Computed values

We ran RPBE on the bcc W Σ3 (111)[1-10] symmetric tilt GB with Co at the boundary (1.44 solute atoms/nm²) (remark: the same calculation in r2SCAN missed its lab check) and found that its segregation energy from its most stable site in bulk W (negative if bound) (most stable site) is -1.65 eV.